First-principles data

transition-state theory on PBEsol with r2SCAN+rVV10's prefactor predicts that a single Hf adatom at an A step (with a square microfacet) of Ir(111) (remark: the same calculation in r2SCAN+rVV10 missed its lab check on barriers) has a hop-over (roll-over) step-descent rate per path at 25 °C of 0.00015 s⁻¹, a hop-over (roll-over) step-descent rate per path at 100 °C of 0.26 s⁻¹, a hop-over (roll-over) step-descent rate per path at 250 °C of 1300 s⁻¹ and a hop-over (roll-over) step-descent rate per path at 400 °C of 150000 s⁻¹.
transition-state theory on r2SCAN+rVV10 gives a single Bi adatom at an A step (with a square microfacet) of Ag(111) (remark: this method missed its lab check on barriers) a hop-over (roll-over) step-descent rate per path at 25 °C of 34 s⁻¹, a hop-over (roll-over) step-descent rate per path at 100 °C of 4300 s⁻¹, a hop-over (roll-over) step-descent rate per path at 250 °C of 1.1e+06 s⁻¹ and a hop-over (roll-over) step-descent rate per path at 400 °C of 2.4e+07 s⁻¹.
transition-state theory on r2SCAN+rVV10 predicts that a single Cr atom adsorbed at the B step edge (triangular microfacet) of Au(111) (remark: this method missed its lab check on barriers) has a hop-over (roll-over) step-descent rate per path at 25 °C of 910000 s⁻¹, a hop-over (roll-over) step-descent rate per path at 100 °C of 1.8e+07 s⁻¹, a hop-over (roll-over) step-descent rate per path at 250 °C of 5.1e+08 s⁻¹ and a hop-over (roll-over) step-descent rate per path at 400 °C of 3.3e+09 s⁻¹.